Calculated properties

Crystal & System & Theory & Remark & Contribution of the assigned motion to the band [%] \\
\hline
Si(100)-2×1 saturated with one NH2 and one H per dimer (NH2 groups aligned on one side of the row) & band of the twist of NH2 bonded to Hf and Si (one mode per cell) at the reacting site after the step N-H* + Hf(NEtMe)4 → N-Hf(NEtMe)3* + HNEtMe, lateral cell size 1.2 nm² & r2SCAN+rVV10 & the product may have lower forms & 78 \\
hydroxylated α-cristobalite SiO2(101) (single silanols, 4.9 OH/nm²) & band of the Hf-O stretch of OH bonded to Hf (mixed with the bend of OH bonded to Hf; the 2nd highest in wavenumber of 3 such; one mode per cell) at the reacting site before the step Hf-O-H* + InMe3 → Hf-O-InMe2* + CH4 (earlier: HfCl4 binds at O-H and loses Cl as HCl, then H2O replaces the grafted group's Cl with OH, releasing HCl (three times)), lateral cell size 1.6 nm² & r2SCAN+rVV10 & less sure, as it couples to atoms that were held & 52 \\
clean (110) surface of molybdenum & band of the twist of CH2 bonded to C and three Mo (mixed with the antisymmetric deformation of CH3 bonded to C; rock of CH3 bonded to C; one mode per cell) at the reacting site after the step ZnEt2 → ZnEt* + Et*, lateral cell size 1.1 nm² & r2SCAN+rVV10 & the product may have lower forms & 61 \\
β-Si3N4(0001) with 6.0 NH2 and 6.0 NH per nm² & band of the twist of NH2 bonded to Hf and Si (mixed with the rock of NH2 bonded to Hf and Si; Si-N stretch of NH2 bonded to Si; the 2nd highest in wavenumber of 3 such; one mode per cell) at the reacting site after the step N-H* + HfBr4 → N-HfBr3* + HBr, 1.5 nm² cell & r2SCAN+rVV10 & the product may have lower forms & 34 \\